Calculated properties

Formula  Space group  Method  Calculated E_gap [eV]
RuIrVO6  P42nm  DFT-r2SCAN  0.00